Simulation summary

| crystal | space group | case | theory | near-Fermi-level density of states (DOS, window half-width ≈ 0.4 eV) [states/eV per atom] |
|---|---|---|---|---|
| HfAgGe | I4/mmm | neutral Hf self-interstitial (Hf_i), supercell size: 30 atoms | PBEsol | 0.360 |